Calculated properties

According to DFT-r2SCAN, SrLa3Al8 (R3m) has a states at the Fermi level of 0.65 per eV per atom.
According to DFT-r2SCAN, PdPtAu14 (Amm2) has a states at the Fermi level of 0.30 per eV per atom.